Calculated properties

We ran r2SCAN+U+rVV10 on CsTlNiI₄ (space group No. 11) and found that its mean Cs Bader volume is 40.6 Å³, its mean Tl Bader volume is 32.4 Å³, its mean Ni Bader volume is 14.8 Å³ and its mean I Bader volume is 48.7 Å³.